Computed values

trigonal SiSn (P3m1, trigonal) by DFT (LDA) (remark: doubtful: the gap is so narrow that the bands may be crossed or inverted) -> calculated direct gap Eg,dir 0.074 eV
monoclinic C5H13O3P (P21/c, monoclinic), at 1 GPa by r2SCANh -> calculated direct gap Eg,dir 6.706 eV
rhombohedral Be2SrNa2F8 (R-3m, rhombohedral), +2.4% [11-20]/[1-100] shear strain by DFT-r2SCAN -> calculated direct gap Eg,dir 8.417 eV
hexagonal Al2MgP2 (P63/mmc, hexagonal), constrained to the MgIn2P2 lattice by DFT-r2SCAN (remark: doubtful: the gap is so narrow that the bands may be crossed or inverted) -> calculated direct gap Eg,dir 1.647 eV
monoclinic C5H4Br2OS2 (C2/c, monoclinic), at 3 GPa by GW (G0W0 from PBE) -> calculated direct gap Eg,dir 3.735 eV
orthorhombic Ag2BaSiO3Se (Cmm2, orthorhombic), +2% (100) biaxial strain, out-of-plane dimension fixed by MS-B86bl -> calculated direct gap Eg,dir 0.644 eV
triclinic C7H16F3NO3S (P-1, triclinic), at 2 GPa by rVV10 -> calculated direct gap Eg,dir 6.218 eV
orthorhombic Si2H6Cl5SeTa (Cmc21, orthorhombic) by HSE06+D3 -> calculated direct gap Eg,dir 3.654 eV